Simulation summary

Compound & Symmetry & Case & Theory & Remark & Result \\
\hline
Cu/Cu(2 ML)/Pt(111) (single adatom, pseudomorphic film) & - & - & DFT-PBEsol & the added element's arrangement is assumed & ΔE(hcp − fcc) -0.171 eV \\
hydroxylated hexagonal La2O3(0001) at a coverage of 10.0 OH per nm² & - & band of the symmetric La-O stretch of OH bonded to Hf and two La (mixed with the skeletal bend at Hf bonded to three Cl and three O; one mode per cell) at the reacting site after the step O-H* + HfCl4 → O-HfCl3* + HCl, 1.2 nm² cell & r2SCAN+rVV10 & one of several forms of this termination; the product may have lower forms & average length of the stretching bonds 2.535 Å; axial component of the bond's Cartesian interatomic force constant 2.5 eV/Å² \\
Si–Si hydrolysis of SiF3-SiH3 (silicon cluster model, aqueous, NH3-assisted) & - & 3 further explicit waters, etchant at 1 mol/L, associative path & B3LYP-D4/C-PCM & this method missed its lab check & Gibbs free energy increase at 25 °C between the two points that define the ωB97M-V barrier 90.2 kJ/mol \\
(0001) face of bare rhenium & - & ordered monolayer of the phosphonic acid C4H11O3P (R-PO(OH)2 → RPO3H* + ½ H2, R = butyl) & rev-vdW-DF2 & not checked against measurements; a small difference, which magnifies errors & ΔE_rxn per additional molecule for a coverage change from 3.81 to 4.36 nm⁻² (exothermic if negative) -2.7 eV; ΔE_rxn per additional molecule for a coverage change from 4.36 to 5.08 nm⁻² (exothermic if negative) -2.9 eV \\
gaseous Y(iPr)Cl2 & - & name: dichloro(isopropyl)yttrium & r2SCAN-D4//ωB97X-D3(BJ) & not checked against measurements & vertical ionization potential 8.21 eV; adiabatic ionisation potential (AIP) 7.37 eV; electron affinity (vertical) 0.94 eV; adiabatic electron affinity 1.12 eV; vertical detachment energy of the anion 1.23 eV \\
amorphous multicomponent oxide with In, Ga and Zn cations in a mole ratio of 5:1:3 & - & In atom (bonded to 5 O; to 6 O without the defect; 3.86 Å from the defect) at an O vacancy (charge +2; the missing O was bonded to 2 In and 2 Zn; nearest metals In at 2.1 Å, Zn at 2.4 Å, In at 2.6 Å, Zn at 2.8 Å and Zn at 2.8 Å) & LAK on r2SCAN geometries & such values missed their lab check, which had only other elements; a learned potential made the glass; includes a lasting rearrangement of the glass & indium-115 quadrupolar coupling C_Q 190 MHz \\
amorphous multicomponent oxide with In, Ga and Zn cations in a mole ratio of 4:1:1 & - & In atom (neighbours O at 2.13, 2.16, 2.20, 2.25 and 2.28 Å; H at 1.78 Å; nearest metal In at 3.21 Å; 1.78 Å from the defect) at an O vacancy holding two H (charge 0; as two H on metals; the missing O was bonded to 3 In; nearest metals In at 2.1 Å, In at 2.2 Å, In at 2.2 Å, In at 3.0 Å and In at 3.4 Å) & LAK on r2SCAN geometries & such values missed their lab check, which had only other elements; a learned potential made the glass & indium-115 quadrupolar coupling C_Q -279 MHz; quadrupolar asymmetry 0.46 \\
tetragonal TiAlN2 & I41/amd & S_i diffusion, at rest S takes a site of N and pushes that atom out & DFT-r2SCAN & not checked against measurements; the small cell strains the interstitial, raising its energy; the small cell strains the saddle, raising its energy; a lower path may have been missed & migration barrier for 3D diffusion without ZPE correction 3.82 eV; migration energy for three-dimensional diffusion including zero-point energy 3.81 eV \\